{"compound": "FeThN₂", "space_group": "No. 123", "method": "DFT (r2SCAN)", "net magnetization [μB/atom]": 0.68}
{"compound": "Cu5FeSc4Ga2O13", "space_group": "P-6m2", "method": "r2SCAN+U", "net magnetization [μB/atom]": 0.00}
{"compound": "NaAgCuAuS₂", "space_group": "No. 129", "method": "DFT (r2SCAN)", "net magnetization [μB/atom]": 0.00}
{"compound": "Li₁₅Mn₄O(PO₄)₃P₄", "space_group": "No. 111", "method": "hybrid DFT (HSE06)", "net magnetization [μB/atom]": 0.00}